Calculations on a (010) slab of suredaite (PbSnS₃) (film thickness 3.9 Å) with DFT-LDA yield a valence band maximum below the vacuum level of 6.26 eV. With r2SCAN-L, we obtain for Pd2 Yb1 (space group Fd3̄m) a density of states within about 0.4 eV of the Fermi energy of 0.493 states/eV per atom. Calculations on a neutral O vacancy (VO) (site 3 of 4) in Ge2 O7 Sc1 Y1 (space group C2) (33-atom cell, chemical potentials of the pure elements) with r²SCAN yield an E_form of 4.03 eV. With GGA-PBEsol, we obtain for Ag2 Na2 Se4 Th1(001) surface (space group C2/m) (film thickness 6.9 Å) an electron affinity of 2.43 eV. With HSE, we obtain for C3 Cr1 Ta1 Zr1 (space group Imm2) a density of states within about 0.4 eV of the Fermi energy of 0.130 states/eV per atom, a spin polarization ratio near the Fermi energy of 19.99 % and a largest single-site spin moment (m_max) of 2.593 Bohr magnetons. With PET-MAD-S 1.6+D3(BJ) (machine-learned potential), we obtain for Cd substituting for Se (site 2 of 3) in HfSe3 (space group P21/m) (1 in 24) a substitution energy of 0.16 eV. Calculations on As1 Ge1 Nb1(100) surface (space group P4/nmm) (film thickness 8.9 Å) with DFT-LDA yield a work function of 4.80 eV. With HSE, we obtain for Co6 Fe1 Pd1(112̄0) surface (space group P3m1) (film thickness 6.3 Å) a calculated bandgap of 0.00 eV. With PET-OMAD-S (machine-learned potential), we obtain for Ag2 Ge1 K2 Se4 (space group Fddd) a ΔEf of -0.60 eV atom⁻¹. Calculations on Hf1 Te6 Ti1 Zr1 (space group Cm) with rev-vdW-DF2 yield a ΔEf of -0.80 eV atom⁻¹. Calculations on 2H-copper aluminum dioxide(101̄0) surface (space group P6₃/mmc) (film thickness 12.3 Å) with r2SCAN+D3(BJ) yield an E_surf of 1.43 J m-2. With r²SCAN, we obtain for a neutral Co interstitial in Zr6CoAs2 (space group P31m) (27-atom cell) a density of states within about 0.4 eV of the Fermi energy of 0.750 states/eV per atom.